* NH(CH3)2 adsorbed on clean Rh(111), non-dissociative adsorption, θ = 1.01 nm⁻²: r²SCAN+rVV10 shortest bond from adsorbate N to surface Rh 2.15 Å, largest change in C-N bond length on adsorption 0.022 Å